dissociation of adsorbed cyclo[CH(SiCl2)CHCHCHCH] into cyclo[CH(SiCl)CHCHCHCH]* and Cl* on Co/Si-terminated CoSi2(110) / harmonic transition-state theory on rev-vdW-DF2 (remark: this method missed its lab check on barriers) / log10 kf(200 °C) in s⁻¹ 9.6 / log10 kf(300 °C) in s⁻¹ 10.3 / log10 kf(400 °C) in s⁻¹ 10.8 / log10 of the backward rate constant in site⁻¹ s⁻¹ at 300 °C and unit coverages 12.2